DFT results

trigonal Pt₂RhRu₃ (space group P3m1, No. 156), neutral Pt monovacancy (next to 9 Pt and 3 Ru), 54-atom supercell
functional: OFR2
density of states within about 0.4 eV of the Fermi level: 1.061 states/eV per atom

GeSi4C2 (space group Cm), neutral Si vacancy (site 6 of 8), 42-atom cell
functional: GFN1-xTB (tight binding)
density of states within about 0.4 eV of the Fermi level: 0.165 states/eV per atom